DFT results

At the TASK level, Al5 W1 (#182) (remark: not checked against measurements) shows a ballistic conductance per area (across the (0001) plane) of 0.284 ×10¹⁵ S/m², a ballistic conductance per area (across the (10-10) plane) of 0.304 ×10¹⁵ S/m², a ballistic conductance per area (across the (11-20) plane) of 0.309 ×10¹⁵ S/m², a ballistic conductance per area (across the (10-11) plane) of 0.293 ×10¹⁵ S/m² and a ballistic conductance per area (mean over all planes) of 0.295 ×10¹⁵ S/m².
According to ωB97M-V//ωB97X-D3(BJ), gaseous AlBr2 (name: aluminium dibromide) has a Al 3s share of the orbital emptied by vertical ionization of 43 %, a Br 4p share of the orbital emptied by vertical ionization of 32 %, a Al 3p share of the orbital emptied by vertical ionization of 19 %, a share of the orbital emptied by vertical ionization that lies outside the free atoms' occupied shells of 6 % and a root-mean-square radius of the orbital emptied by vertical ionization of 2.0 Å.